{"compound": "YCu₄Zn₂", "space_group": "I4/mmm", "method": "DFT (LDA)", "formation energy [eV per atom]": -0.26}